Relaxed structures from a DFT study of these cases:
- a layer of atomic O on the Sc-terminated ScSi(010) surface; axes c < a < b, 10.3 O atoms/nm²
- subsurface interstitial O under the Sc-terminated ScSi(010) surface; axes c < a < b
- inward diffusion of O at the Sc-terminated ScSi(010) surface; axes c < a < b
- outward diffusion of O at the Sc-terminated ScSi(010) surface; axes c < a < b
- the transition state for diffusion of O into the Sc-terminated ScSi(010) surface; axes c < a < b

They can include metastable forms, forms that only their symmetry keeps from distorting, and reference structures, such as a clean host or a free molecule. Many lattices were held, and may come from another functional. Learned potentials proposed many of the starting structures, and made any amorphous part.

A slab (6 O, 24 Sc and 24 Si atoms), relaxed in rev-vdW-DF2 with the first 16 atoms held:
54
Lattice="7.9506 0 0 -3.9753 7.3165 0 0 0 26.1" pbc="T T F"
Sc 1.988 2.744 5.5
Sc 5.963 2.744 5.5
Sc -1.988 6.402 5.5
Sc 1.988 6.402 5.5
Si 0 0.915 6.062
Si 3.975 0.915 6.062
Si 0 4.573 6.062
Si 3.975 4.573 6.062
Si 0 2.744 7.682
Si 3.975 2.744 7.682
Si 0 6.402 7.682
Si 3.975 6.402 7.682
Sc 1.988 0.915 8.244
Sc 5.963 0.915 8.244
Sc -1.988 4.573 8.244
Sc 1.988 4.573 8.244
Sc -0.002 2.743 10.429
Sc 3.973 2.743 10.429
Sc -0.001 6.401 10.433
Sc 3.974 6.401 10.433
Si 1.986 0.907 11.003
Si 5.961 0.907 11.003
Si -1.99 4.578 11.002
Si 1.985 4.578 11.002
Si 1.986 2.743 12.6
Si 5.961 2.743 12.6
Si -1.989 6.401 12.651
Si 1.986 6.401 12.651
Sc -0.003 0.906 13.15
Sc 3.973 0.906 13.15
Sc -0.003 4.579 13.15
Sc 3.973 4.579 13.15
Sc 1.963 2.741 15.4
Sc 5.938 2.741 15.4
Sc -2.003 6.399 15.617
Sc 1.972 6.399 15.617
Si -0.007 0.902 15.831
Si 3.968 0.902 15.83
Si -0.007 4.579 15.83
Si 3.969 4.579 15.83
Si -0.08 2.74 17.289
Si 3.896 2.74 17.289
Si -0.324 6.396 17.826
Si 3.651 6.396 17.826
Sc 1.843 1.212 18.775
Sc 5.817 1.212 18.775
Sc -2.133 4.264 18.778
Sc 1.842 4.264 18.777
O -0.118 0.373 18.937
O 3.857 0.373 18.937
O -0.118 5.103 18.937
O 3.857 5.103 18.936
O 1.888 2.737 19.891
O 5.864 2.737 19.891

A slab (6 O, 24 Sc and 24 Si atoms), relaxed in rev-vdW-DF2 with the first 16 atoms held:
54
Lattice="7.9506 0 0 -3.9753 7.3165 0 0 0 26.1" pbc="T T F"
Sc 1.988 2.744 5.5
Sc 5.963 2.744 5.5
Sc -1.988 6.402 5.5
Sc 1.988 6.402 5.5
Si 0 0.915 6.062
Si 3.975 0.915 6.062
Si 0 4.573 6.062
Si 3.975 4.573 6.062
Si 0 2.744 7.682
Si 3.975 2.744 7.682
Si 0 6.402 7.682
Si 3.975 6.402 7.682
Sc 1.988 0.915 8.244
Sc 5.963 0.915 8.244
Sc -1.988 4.573 8.244
Sc 1.988 4.573 8.244
Sc 0 2.743 10.428
Sc 3.974 2.745 10.429
Sc -0.003 6.408 10.435
Sc 3.975 6.392 10.436
Si 1.988 0.906 11.003
Si 5.961 0.913 10.99
Si -1.989 4.58 11.01
Si 1.989 4.573 10.994
Si 1.992 2.745 12.596
Si 5.954 2.745 12.601
Si -1.989 6.402 12.643
Si 1.983 6.399 12.593
Sc -0.008 0.909 13.156
Sc 3.973 0.937 13.186
Sc -0.004 4.574 13.179
Sc 3.976 4.554 13.215
Sc 1.896 2.715 15.34
Sc 1.994 6.395 15.315
Sc 6.057 2.759 15.356
Sc -1.931 6.413 15.456
Si -0.057 0.863 15.805
Si 0.01 4.598 15.844
Si 4.017 1.016 15.952
Si 3.924 4.446 16.02
Si 4.091 6.336 17.374
Si 0.137 6.495 17.378
Si 0.147 2.691 17.492
Si 4.082 2.706 17.692
Sc 6.184 0.836 18.243
Sc 1.968 4.579 18.276
Sc 2.039 0.625 18.726
O 0.139 1.412 18.706
Sc -1.669 4.783 18.658
O 2.821 2.691 18.805
O 5.393 2.759 18.753
O 0.151 3.892 18.814
O 3.11 6.226 18.779
O -1.91 6.333 19.773

A slab (6 O, 24 Sc and 24 Si atoms), relaxed in rev-vdW-DF2 with the first 16 atoms held:
54
Lattice="7.9506 0 0 -3.9753 7.3165 0 0 0 26.1" pbc="T T F"
Sc 1.988 2.744 5.5
Sc 5.963 2.744 5.5
Sc -1.988 6.402 5.5
Sc 1.988 6.402 5.5
Si 0 0.915 6.062
Si 3.975 0.915 6.062
Si 0 4.573 6.062
Si 3.975 4.573 6.062
Si 0 2.744 7.682
Si 3.975 2.744 7.682
Si 0 6.402 7.682
Si 3.975 6.402 7.682
Sc 1.988 0.915 8.244
Sc 5.963 0.915 8.244
Sc -1.988 4.573 8.244
Sc 1.988 4.573 8.244
Sc -0.002 2.737 10.426
Sc 3.975 2.747 10.424
Sc -0.003 6.397 10.437
Sc 3.977 6.4 10.445
Si 1.987 0.891 11.001
Si 5.961 0.909 10.992
Si -1.982 4.586 11.018
Si 1.979 4.581 10.983
Si 1.981 2.741 12.547
Si 5.961 2.744 12.59
Si 1.974 6.397 12.609
Si -1.979 6.401 12.701
Sc -0.009 0.897 13.2
Sc 3.978 0.922 13.167
Sc -0.012 4.551 13.235
Sc 3.972 4.595 13.158
Sc 2.044 2.706 15.209
Sc 5.909 2.773 15.314
Sc 1.93 6.416 15.348
Sc -1.892 6.361 15.656
Si 4.034 0.904 15.901
Si 3.961 4.668 15.85
Si 0.015 0.942 16.002
Si 0.08 4.448 16.043
Si 3.824 2.801 17.258
Si 3.659 6.454 17.536
Si -0.274 2.658 17.644
O -1.423 6.227 17.925
Sc 2.05 1.042 18.133
Sc 1.89 4.484 18.163
Sc 5.363 0.732 18.393
Sc -2.41 4.478 18.524
O 6.397 2.496 18.74
O 1.005 2.705 18.763
O 1.032 5.976 19.239
Si -0.571 6.259 19.416
O 3.472 0.588 19.583
O -1.481 5.193 20.198

A slab (6 O, 24 Sc and 24 Si atoms), relaxed in rev-vdW-DF2 with the first 16 atoms held:
54
Lattice="7.9506 0 0 -3.9753 7.3165 0 0 0 26.1" pbc="T T F"
Sc 1.988 2.744 5.5
Sc 5.963 2.744 5.5
Sc -1.988 6.402 5.5
Sc 1.988 6.402 5.5
Si 0 0.915 6.062
Si 3.975 0.915 6.062
Si 0 4.573 6.062
Si 3.975 4.573 6.062
Si 0 2.744 7.682
Si 3.975 2.744 7.682
Si 0 6.402 7.682
Si 3.975 6.402 7.682
Sc 1.988 0.915 8.244
Sc 5.963 0.915 8.244
Sc -1.988 4.573 8.244
Sc 1.988 4.573 8.244
Sc -0.001 2.749 10.433
Sc 3.974 2.738 10.433
Sc -0.002 6.402 10.43
Sc 3.971 6.402 10.437
Si 1.984 0.916 10.995
Si 5.963 0.909 11.008
Si -1.991 4.571 10.996
Si 1.987 4.579 11.007
Si 1.983 2.744 12.607
Si 5.959 2.745 12.607
Si -1.993 6.402 12.615
Si 1.989 6.402 12.654
Sc -0.004 0.913 13.173
Sc 3.972 0.894 13.153
Sc -0.004 4.594 13.153
Sc 3.971 4.575 13.172
Sc 6.003 2.73 15.375
Sc 2.027 2.762 15.374
Sc -2.016 6.404 15.423
Sc 2.081 6.404 15.563
Si 3.961 0.865 15.848
Si 0.007 0.951 15.87
Si 3.982 4.541 15.868
Si -0.013 4.628 15.85
Si 4.142 2.619 17.342
Si 0.169 2.873 17.342
Si -3.463 6.406 17.643
Si -0.067 6.408 17.577
O 1.57 6.406 18.07
Sc 6.349 1.162 18.584
Sc 2.375 4.334 18.584
O 0.256 0.322 18.847
Sc 2.112 1.241 18.832
Sc -1.861 4.256 18.822
O 4.231 5.175 18.846
O -0.918 6.409 19.014
O 6.103 2.627 19.807
O 2.128 2.871 19.811

A slab (6 O, 24 Sc and 24 Si atoms), relaxed in rev-vdW-DF2 with the first 16 atoms held:
54
Lattice="7.9506 0 0 -3.9753 7.3165 0 0 0 26.1" pbc="T T F"
Sc 1.988 2.744 5.5
Sc 5.963 2.744 5.5
Sc -1.988 6.402 5.5
Sc 1.988 6.402 5.5
Si 0 0.915 6.062
Si 3.975 0.915 6.062
Si 0 4.573 6.062
Si 3.975 4.573 6.062
Si 0 2.744 7.682
Si 3.975 2.744 7.682
Si 0 6.402 7.682
Si 3.975 6.402 7.682
Sc 1.988 0.915 8.244
Sc 5.963 0.915 8.244
Sc -1.988 4.573 8.244
Sc 1.988 4.573 8.244
Sc -0.001 2.746 10.431
Sc 3.972 2.74 10.431
Sc -0.003 6.405 10.434
Sc 3.976 6.404 10.439
Si 1.986 0.908 11.005
Si 5.962 0.911 10.999
Si -1.995 4.58 10.996
Si 1.991 4.574 10.997
Si 1.988 2.742 12.601
Si 5.961 2.745 12.591
Si 1.99 6.404 12.634
Si -1.995 6.405 12.656
Sc 0 4.588 13.126
Sc -0.006 0.907 13.17
Sc 3.981 0.892 13.169
Sc 3.972 4.58 13.179
Sc 5.912 2.805 15.342
Sc 1.988 2.755 15.368
Sc -2.049 6.414 15.536
Sc 1.997 6.426 15.499
Si 0.028 4.617 15.763
Si 3.994 0.92 15.863
Si -0.006 0.957 15.881
Si 3.933 4.575 15.924
Si -0.161 2.87 17.27
Si 3.997 2.638 17.406
Si 0.232 6.282 17.581
Si 3.297 6.641 17.832
O -1.496 6.437 17.908
Sc 1.803 1.074 18.245
Sc -2.327 4.535 18.588
Sc 2.049 4.126 18.717
O 3.727 5.346 18.894
O -0.153 0.504 18.958
O 0.676 5.567 19.001
O 1.576 2.506 19.814
Sc -0.407 2.283 19.904
O -1.739 3.629 20.151

A slab (6 O, 24 Sc and 24 Si atoms), relaxed in rev-vdW-DF2 with the first 16 atoms held:
54
Lattice="7.9506 0 0 -3.9753 7.3165 0 0 0 26.1" pbc="T T F"
Sc 1.988 2.744 5.5
Sc 5.963 2.744 5.5
Sc -1.988 6.402 5.5
Sc 1.988 6.402 5.5
Si 0 0.915 6.062
Si 3.975 0.915 6.062
Si 0 4.573 6.062
Si 3.975 4.573 6.062
Si 0 2.744 7.682
Si 3.975 2.744 7.682
Si 0 6.402 7.682
Si 3.975 6.402 7.682
Sc 1.988 0.915 8.244
Sc 5.963 0.915 8.244
Sc -1.988 4.573 8.244
Sc 1.988 4.573 8.244
Sc 3.973 2.732 10.429
Sc -0.005 2.755 10.433
Sc -0.001 6.403 10.432
Sc 3.971 6.403 10.429
Si 1.984 0.914 10.988
Si 5.959 0.921 11.008
Si -2.001 4.567 11.003
Si 1.995 4.574 10.996
Si 1.989 2.738 12.59
Si 5.958 2.745 12.64
Si -1.998 6.403 12.602
Si 1.997 6.405 12.617
Sc 0.009 4.599 13.13
Sc -0.006 0.929 13.175
Sc 3.978 0.887 13.187
Sc 3.967 4.559 13.199
Sc 2.022 2.715 15.336
Sc -2.108 6.398 15.364
Sc 2.045 6.389 15.447
Sc 5.914 2.73 15.47
Si -0.027 4.549 15.731
Si -0.018 0.958 15.846
Si 3.949 4.54 15.916
Si 3.891 0.846 15.968
O 0.739 5.534 17.073
Si 0.082 2.841 17.322
Si 4.003 2.626 17.503
Si 4.001 6.457 17.589
Si 0.232 6.854 18.022
Sc 1.901 0.96 18.149
Sc 2.2 4.635 18.29
Sc -2.07 4.451 18.708
O -1.158 6.406 18.8
O 0.145 0.378 18.882
O 4.015 5.225 18.893
Sc 6.327 1.389 18.957
O 1.469 6.768 19.1
O 6.141 3.022 19.948

A slab (6 O, 24 Sc and 24 Si atoms), relaxed in rev-vdW-DF2 with the first 16 atoms held:
54
Lattice="7.9506 0 0 -3.9753 7.3165 0 0 0 26.1" pbc="T T F"
Sc 1.988 2.744 5.5
Sc 5.963 2.744 5.5
Sc -1.988 6.402 5.5
Sc 1.988 6.402 5.5
Si 0 0.915 6.062
Si 3.975 0.915 6.062
Si 0 4.573 6.062
Si 3.975 4.573 6.062
Si 0 2.744 7.682
Si 3.975 2.744 7.682
Si 0 6.402 7.682
Si 3.975 6.402 7.682
Sc 1.988 0.915 8.244
Sc 5.963 0.915 8.244
Sc -1.988 4.573 8.244
Sc 1.988 4.573 8.244
Sc -0.006 2.75 10.434
Sc 3.976 2.735 10.432
Sc -0.003 6.399 10.432
Sc 3.973 6.401 10.433
Si 1.989 0.908 10.993
Si 5.956 0.919 11.005
Si -1.994 4.566 11.011
Si 1.986 4.575 10.986
Si 1.989 2.745 12.571
Si 5.96 2.742 12.646
Si -1.986 6.395 12.621
Si 1.983 6.402 12.604
Sc 0.008 0.914 13.157
Sc 3.97 0.896 13.201
Sc 0.001 4.595 13.182
Sc 3.97 4.558 13.192
Sc 1.945 2.753 15.273
Sc -2.093 6.348 15.399
Sc 2.061 6.46 15.356
Sc 5.921 2.741 15.517
Si 0.084 0.938 15.79
Si 3.931 4.538 15.917
Si 0.108 4.701 15.933
Si 3.892 0.848 16.002
Si 3.567 2.676 17.437
Si 0.151 2.915 17.467
O 6.399 2.733 17.61
Si -0.094 6.398 17.626
Si 3.64 6.572 17.559
Sc 1.691 0.901 18.193
Sc 1.945 4.708 18.272
O -1.561 6.242 18.45
O -0.243 0.553 18.777
Sc 5.43 4.255 18.787
Sc 5.754 1.244 18.938
O 3.738 5.394 18.885
O 0.969 6.502 18.934
O 5.541 2.79 20.055

A slab (6 O, 24 Sc and 24 Si atoms), relaxed in rev-vdW-DF2 with the first 16 atoms held:
54
Lattice="7.9506 0 0 -3.9753 7.3165 0 0 0 26.1" pbc="T T F"
Sc 1.988 2.744 5.5
Sc 5.963 2.744 5.5
Sc -1.988 6.402 5.5
Sc 1.988 6.402 5.5
Si 0 0.915 6.062
Si 3.975 0.915 6.062
Si 0 4.573 6.062
Si 3.975 4.573 6.062
Si 0 2.744 7.682
Si 3.975 2.744 7.682
Si 0 6.402 7.682
Si 3.975 6.402 7.682
Sc 1.988 0.915 8.244
Sc 5.963 0.915 8.244
Sc -1.988 4.573 8.244
Sc 1.988 4.573 8.244
Sc 3.972 2.738 10.439
Sc -0.002 2.751 10.436
Sc -0.001 6.399 10.425
Sc 3.971 6.402 10.427
Si 1.985 0.929 10.986
Si 5.96 0.916 11.001
Si -1.989 4.563 10.997
Si 1.984 4.57 11.009
Si 1.99 2.746 12.618
Si 5.959 2.737 12.629
Si -1.986 6.404 12.553
Si 1.984 6.399 12.613
Sc -0.004 0.927 13.172
Sc 3.969 0.895 13.199
Sc -0.009 4.591 13.209
Sc 3.992 4.572 13.199
Sc -2.06 6.4 15.274
Sc 5.943 2.648 15.423
Sc 1.923 2.705 15.376
Sc 2.046 6.375 15.384
Si 3.951 4.46 15.823
Si -0.001 0.901 15.877
Si 3.903 0.802 15.979
Si 0.022 4.649 15.965
O -2.938 5.458 16.966
Si -0.102 2.843 17.423
Si 3.866 2.605 17.459
Si 3.671 6.346 17.703
Si -0.051 6.429 17.684
Sc 1.803 0.974 18.204
Sc 1.918 4.501 18.238
O -1.373 6.406 18.74
O -0.047 0.299 18.811
Sc 6.009 1.283 18.823
O 1.216 6.5 18.792
Sc -2.347 4.399 18.851
O 3.68 5.12 19.005
O 5.872 2.817 19.936

A slab (6 O, 24 Sc and 24 Si atoms), relaxed in rev-vdW-DF2 with the first 16 atoms held:
54
Lattice="7.9506 0 0 -3.9753 7.3165 0 0 0 26.1" pbc="T T F"
Sc 1.988 2.744 5.5
Sc 5.963 2.744 5.5
Sc -1.988 6.402 5.5
Sc 1.988 6.402 5.5
Si 0 0.915 6.062
Si 3.975 0.915 6.062
Si 0 4.573 6.062
Si 3.975 4.573 6.062
Si 0 2.744 7.682
Si 3.975 2.744 7.682
Si 0 6.402 7.682
Si 3.975 6.402 7.682
Sc 1.988 0.915 8.244
Sc 5.963 0.915 8.244
Sc -1.988 4.573 8.244
Sc 1.988 4.573 8.244
Sc -0.002 2.74 10.435
Sc 3.974 2.739 10.435
Sc -0.002 6.402 10.433
Sc 3.974 6.4 10.435
Si 1.985 0.904 11.001
Si 5.962 0.91 11.003
Si -1.99 4.575 11.006
Si 1.986 4.575 10.991
Si 1.985 2.741 12.586
Si 5.96 2.739 12.625
Si 1.984 6.4 12.637
Si -1.989 6.401 12.658
Sc -0.006 4.586 13.14
Sc 3.977 4.588 13.146
Sc -0.001 0.891 13.17
Sc 3.971 0.896 13.152
Sc 1.973 2.763 15.314
Sc 5.958 2.737 15.426
Sc 1.989 6.454 15.503
Sc -2.034 6.376 15.605
Si 0.036 4.586 15.816
Si 3.941 4.575 15.834
Si 3.912 0.869 15.853
Si 0.066 0.95 15.866
Si 3.927 2.712 17.29
Si -0.035 2.826 17.387
O 2.156 6.553 17.718
Si 3.9 6.489 17.844
O -1.902 6.258 17.92
Si -0.12 6.262 17.934
Sc 1.994 4.493 18.13
Sc 2.003 1.042 18.294
Sc -2.242 4.198 18.703
Sc 5.903 1.206 18.792
O 0.088 0.464 18.933
O 3.858 5.15 18.904
O 3.943 0.313 18.967
O 5.881 2.743 19.92

A slab (6 O, 24 Sc and 24 Si atoms), relaxed in rev-vdW-DF2 with the first 16 atoms held:
54
Lattice="7.9506 0 0 -3.9753 7.3165 0 0 0 26.1" pbc="T T F"
Sc 1.988 2.744 5.5
Sc 5.963 2.744 5.5
Sc -1.988 6.402 5.5
Sc 1.988 6.402 5.5
Si 0 0.915 6.062
Si 3.975 0.915 6.062
Si 0 4.573 6.062
Si 3.975 4.573 6.062
Si 0 2.744 7.682
Si 3.975 2.744 7.682
Si 0 6.402 7.682
Si 3.975 6.402 7.682
Sc 1.988 0.915 8.244
Sc 5.963 0.915 8.244
Sc -1.988 4.573 8.244
Sc 1.988 4.573 8.244
Sc -0.01 2.764 10.442
Sc 3.984 2.753 10.438
Sc -0.007 6.386 10.435
Sc 3.98 6.387 10.431
Si 5.961 0.873 10.971
Si 1.989 0.958 10.968
Si -1.991 4.57 10.995
Si 1.986 4.57 11.008
Si 5.955 2.64 12.523
Si -1.988 6.503 12.505
Si 1.989 2.751 12.626
Si 1.985 6.393 12.627
Sc -0.003 0.921 13.196
Sc 3.975 0.894 13.216
Sc -0.047 4.594 13.299
Sc 4.021 4.557 13.277
O -1.97 4.549 14.191
Sc 1.984 2.738 15.382
Sc 5.933 2.852 15.447
Sc -2.089 6.3 15.356
Sc 2.076 6.424 15.398
Si -0.012 0.982 15.86
Si 3.918 0.813 16
Si 3.812 4.516 16.023
Si 0.135 4.717 16.189
Si 3.944 2.603 17.514
Si 0.105 2.819 17.484
Si 3.98 6.443 17.579
Si 0.121 6.484 17.774
Sc 1.905 0.874 18.239
Sc 2.126 4.614 18.319
Sc -2.083 4.397 18.687
Sc 6.178 1.293 18.835
O -1.192 6.392 18.839
O 0.057 0.349 18.861
O 3.989 5.193 18.857
O 1.373 6.544 18.897
O 6.024 2.89 19.88

A slab (6 O, 24 Sc and 24 Si atoms), relaxed in rev-vdW-DF2 with the first 16 atoms held:
54
Lattice="7.9506 0 0 -3.9753 7.3165 0 0 0 26.1" pbc="T T F"
Sc 1.988 2.744 5.5
Sc 5.963 2.744 5.5
Sc -1.988 6.402 5.5
Sc 1.988 6.402 5.5
Si 0 0.915 6.062
Si 3.975 0.915 6.062
Si 0 4.573 6.062
Si 3.975 4.573 6.062
Si 0 2.744 7.682
Si 3.975 2.744 7.682
Si 0 6.402 7.682
Si 3.975 6.402 7.682
Sc 1.988 0.915 8.244
Sc 5.963 0.915 8.244
Sc -1.988 4.573 8.244
Sc 1.988 4.573 8.244
Sc 3.974 2.736 10.445
Sc -0.003 2.75 10.4
Sc 3.973 6.387 10.447
Sc -0.002 6.422 10.452
Si 1.97 0.897 10.991
Si 5.977 0.896 10.995
Si -1.977 4.594 10.996
Si 1.971 4.597 10.99
Si 6.064 2.749 12.52
Si 1.881 2.751 12.508
Si -1.993 6.402 12.644
Si 1.986 6.403 12.647
Sc -0.003 0.935 13.236
Sc -0.004 4.586 13.235
Sc 3.974 1.024 13.264
Sc 3.975 4.436 13.257
O 3.976 2.701 14.493
Sc 2.02 2.751 15.332
Sc 5.904 2.742 15.408
Sc -2.107 6.403 15.419
Sc 2.085 6.427 15.417
Si -0.006 0.975 15.925
Si 3.989 4.636 16.042
Si 0.03 4.691 16.056
Si 3.947 0.722 16.224
Si 3.899 2.651 17.51
Si 0.024 2.866 17.493
Si 3.929 6.443 17.624
Si -0.041 6.355 17.844
Sc 1.851 0.909 18.257
Sc 2.075 4.596 18.29
Sc 6.062 1.131 18.753
Sc -2.221 4.261 18.82
O 0.01 0.351 18.896
O 3.897 5.19 18.915
O -1.375 6.3 18.86
O 1.224 6.385 18.96
O 5.907 2.674 19.89

A slab (6 O, 24 Sc and 24 Si atoms), relaxed in rev-vdW-DF2 with the first 16 atoms held:
54
Lattice="7.9506 0 0 -3.9753 7.3165 0 0 0 26.1" pbc="T T F"
Sc 1.988 2.744 5.5
Sc 5.963 2.744 5.5
Sc -1.988 6.402 5.5
Sc 1.988 6.402 5.5
Si 0 0.915 6.062
Si 3.975 0.915 6.062
Si 0 4.573 6.062
Si 3.975 4.573 6.062
Si 0 2.744 7.682
Si 3.975 2.744 7.682
Si 0 6.402 7.682
Si 3.975 6.402 7.682
Sc 1.988 0.915 8.244
Sc 5.963 0.915 8.244
Sc -1.988 4.573 8.244
Sc 1.988 4.573 8.244
Sc 3.977 2.741 10.43
Sc -0.001 2.751 10.429
Sc -0.001 6.398 10.427
Sc 3.972 6.4 10.423
Si 1.983 0.917 10.988
Si 5.965 0.922 11.011
Si -1.984 4.558 10.998
Si 1.987 4.581 10.999
Si 1.969 2.752 12.587
Si -2.01 6.39 12.571
Si 1.981 6.399 12.632
Si 5.965 2.752 12.657
Sc -0.022 0.929 13.159
Sc 3.952 0.913 13.17
Sc -0.005 4.581 13.207
Sc 3.98 4.563 13.17
O 3.1 0.797 15.048
Sc 2.05 2.678 15.36
Sc -2.06 6.443 15.379
Sc 2.251 6.366 15.396
Sc 6.087 2.806 15.502
Si 4.036 4.462 15.848
Si 0.025 0.996 15.864
Si 0.114 4.737 16.047
Si 4.338 0.79 16.243
Si 3.996 2.65 17.508
Si 0.136 2.857 17.464
Si 4.098 6.406 17.56
Si 0.011 6.368 17.822
Sc 2.195 4.623 18.215
Sc 1.974 0.893 18.369
O 0.113 0.333 18.846
Sc 6.217 1.194 18.825
Sc -2.043 4.327 18.805
O 4.044 5.174 18.835
O 1.365 6.461 18.838
O -1.198 6.349 19.009
O 6.036 2.76 19.916

A slab (6 O, 24 Sc and 24 Si atoms), relaxed in rev-vdW-DF2 with the first 16 atoms held:
54
Lattice="7.9506 0 0 -3.9753 7.3165 0 0 0 26.1" pbc="T T F"
Sc 1.988 2.744 5.5
Sc 5.963 2.744 5.5
Sc -1.988 6.402 5.5
Sc 1.988 6.402 5.5
Si 0 0.915 6.062
Si 3.975 0.915 6.062
Si 0 4.573 6.062
Si 3.975 4.573 6.062
Si 0 2.744 7.682
Si 3.975 2.744 7.682
Si 0 6.402 7.682
Si 3.975 6.402 7.682
Sc 1.988 0.915 8.244
Sc 5.963 0.915 8.244
Sc -1.988 4.573 8.244
Sc 1.988 4.573 8.244
Sc -0.005 2.75 10.429
Sc 3.972 2.739 10.434
Sc -0.004 6.403 10.429
Sc 3.974 6.403 10.418
Si 1.987 0.92 11.009
Si 5.961 0.921 11.001
Si -1.995 4.577 11.002
Si 1.981 4.564 10.986
Si 1.985 2.752 12.614
Si 5.972 2.751 12.618
Si -1.987 6.401 12.621
Si 2.001 6.395 12.567
Sc 0.016 0.926 13.148
Sc 3.997 0.897 13.241
Sc -0.004 4.593 13.193
Sc 3.972 4.568 13.17
O 4.948 0.828 15.186
Sc 2.088 6.423 15.325
Sc 5.881 2.721 15.448
Sc 1.842 2.838 15.366
Sc -2.265 6.365 15.386
Si 0.013 1.025 15.855
Si 3.894 4.48 15.878
Si -0.052 4.777 16.001
Si 3.487 0.844 16.079
Si -0.13 2.907 17.444
Si 3.732 2.645 17.495
Si 3.742 6.465 17.544
Si -0.172 6.448 17.765
Sc 1.917 4.672 18.218
Sc 1.651 0.941 18.293
Sc -2.353 4.335 18.726
O -0.191 0.383 18.841
Sc 5.905 1.236 18.843
O 3.763 5.228 18.82
O -1.514 6.356 18.778
O 1.061 6.504 18.911
O 5.765 2.82 19.903

A slab (6 O, 24 Sc and 24 Si atoms), relaxed in rev-vdW-DF2 with the first 16 atoms held:
54
Lattice="7.9506 0 0 -3.9753 7.3165 0 0 0 26.1" pbc="T T F"
Sc 1.988 2.744 5.5
Sc 5.963 2.744 5.5
Sc -1.988 6.402 5.5
Sc 1.988 6.402 5.5
Si 0 0.915 6.062
Si 3.975 0.915 6.062
Si 0 4.573 6.062
Si 3.975 4.573 6.062
Si 0 2.744 7.682
Si 3.975 2.744 7.682
Si 0 6.402 7.682
Si 3.975 6.402 7.682
Sc 1.988 0.915 8.244
Sc 5.963 0.915 8.244
Sc -1.988 4.573 8.244
Sc 1.988 4.573 8.244
Sc 0 2.749 10.436
Sc 3.975 2.739 10.438
Sc -0.003 6.401 10.427
Sc 3.975 6.398 10.426
Si 1.985 0.92 10.986
Si 5.964 0.919 11.002
Si -1.987 4.565 10.999
Si 1.984 4.569 10.999
Si 1.981 2.74 12.606
Si 5.966 2.748 12.634
Si -1.984 6.402 12.587
Si 1.984 6.399 12.594
Sc -0.008 0.911 13.176
Sc 3.98 0.896 13.176
Sc 0.006 4.6 13.21
Sc 3.975 4.569 13.185
Sc 1.958 2.667 15.352
Sc 5.962 2.807 15.433
Sc -2.099 6.394 15.358
Sc 2.102 6.404 15.357
Si 3.846 4.468 15.822
Si 3.976 0.832 15.931
Si -0.109 0.986 15.858
Si 0.064 4.701 16.01
Si 0.105 2.833 17.403
O -2.572 6.394 17.363
Si 4.088 2.625 17.459
Si 0.37 6.533 17.66
Si 3.715 6.566 17.871
Sc 2.048 0.838 18.229
Sc 2.198 4.397 18.155
O 1.855 6.702 18.494
Sc -2 4.722 18.666
O 3.904 5.205 18.938
O 0.138 0.509 18.986
Sc 6.315 1.643 19.024
O -0.696 6.528 18.961
O 6.118 3.271 19.951

A slab (6 O, 24 Sc and 24 Si atoms), relaxed in rev-vdW-DF2 with the first 16 atoms held:
54
Lattice="7.9506 0 0 -3.9753 7.3165 0 0 0 26.1" pbc="T T F"
Sc 1.988 2.744 5.5
Sc 5.963 2.744 5.5
Sc -1.988 6.402 5.5
Sc 1.988 6.402 5.5
Si 0 0.915 6.062
Si 3.975 0.915 6.062
Si 0 4.573 6.062
Si 3.975 4.573 6.062
Si 0 2.744 7.682
Si 3.975 2.744 7.682
Si 0 6.402 7.682
Si 3.975 6.402 7.682
Sc 1.988 0.915 8.244
Sc 5.963 0.915 8.244
Sc -1.988 4.573 8.244
Sc 1.988 4.573 8.244
Sc -0.001 2.747 10.426
Sc 3.975 2.741 10.423
Sc 0 6.403 10.434
Sc 3.972 6.402 10.428
Si 1.985 0.917 10.979
Si 5.967 0.905 11.003
Si -1.989 4.572 11.01
Si 1.985 4.578 11.008
Si 1.983 2.736 12.59
Si 5.952 2.737 12.6
Si -2.006 6.415 12.591
Si 1.986 6.402 12.65
Sc -0.002 0.907 13.166
Sc 3.982 0.913 13.167
Sc -0.015 4.577 13.25
Sc 3.953 4.571 13.161
O -0.982 4.645 15.112
Sc 2.139 2.623 15.323
Sc 6.015 2.76 15.437
Sc -2.096 6.351 15.428
Sc 2.197 6.459 15.514
Si 3.983 0.716 15.904
Si 0.08 1.003 15.85
Si 3.95 4.466 15.938
Si 0.451 4.694 16.116
Si 4.14 2.502 17.425
Si 0.203 2.81 17.414
Si 3.903 6.483 17.718
Sc 2.062 0.745 18.249
Sc 2.275 4.361 18.272
Sc -2.057 4.532 18.718
O 0.188 0.402 18.948
O 3.98 5.187 18.944
Sc 6.364 1.493 19.165
O -1.055 6.349 19.153
Si 0.586 6.191 19.396
O 5.073 0.263 20.035
O -1.664 3.203 19.999

A slab (6 O, 24 Sc and 24 Si atoms), relaxed in rev-vdW-DF2 with the first 16 atoms held:
54
Lattice="7.9506 0 0 -3.9753 7.3165 0 0 0 26.1" pbc="T T F"
Sc 1.988 2.744 5.5
Sc 5.963 2.744 5.5
Sc -1.988 6.402 5.5
Sc 1.988 6.402 5.5
Si 0 0.915 6.062
Si 3.975 0.915 6.062
Si 0 4.573 6.062
Si 3.975 4.573 6.062
Si 0 2.744 7.682
Si 3.975 2.744 7.682
Si 0 6.402 7.682
Si 3.975 6.402 7.682
Sc 1.988 0.915 8.244
Sc 5.963 0.915 8.244
Sc -1.988 4.573 8.244
Sc 1.988 4.573 8.244
Sc -0.005 2.743 10.43
Sc 3.977 2.741 10.43
Sc -0.002 6.399 10.434
Sc 3.973 6.398 10.431
Si 1.986 0.902 10.981
Si 5.958 0.921 11.015
Si -1.989 4.564 11.011
Si 1.985 4.576 10.989
Si 1.984 2.729 12.557
Si -1.975 6.395 12.62
Si 1.984 6.403 12.622
Si 5.967 2.752 12.662
Sc -0.001 0.895 13.151
Sc 3.978 0.913 13.175
Sc 0.019 4.574 13.175
Sc 3.965 4.574 13.171
Sc 1.991 2.62 15.265
Sc -2.145 6.341 15.425
Sc 6.003 2.886 15.547
Sc 2.027 6.493 15.471
Si -0.017 0.977 15.78
Si 3.749 4.496 15.832
Si 3.886 0.772 15.945
Si 0.243 4.698 16.044
O -1.401 4.85 16.622
Si 4.002 2.606 17.381
Si 0.227 2.708 17.378
Si 3.714 6.601 17.667
Sc 2.014 0.792 18.213
Sc 2.153 4.429 18.181
Sc -2.235 4.638 18.599
O 0.067 0.557 18.847
O 3.82 5.335 18.894
Sc 6.219 1.617 19.115
O -1.187 6.398 19.115
Si 0.462 6.256 19.292
O 4.94 0.331 19.932
O -1.804 3.323 19.914
